DFT results

crystal; symmetry; theory; formation energy [eV/atom]; measured
MgScZn₂; Fm-3m; HSE06; -0.31; -
monoclinic Cu2GeS3; Cc; optB88-vdW; -0.46; formation enthalpy -213.7 kJ/mol, or -0.3691 eV/atom (298 K, EMF)
Rb2NaInF6; Fm-3m; HSE06; -2.86; -
Ta4AuC2As; P-6m2; PET-OMat-S (machine-learned potential); -0.53; -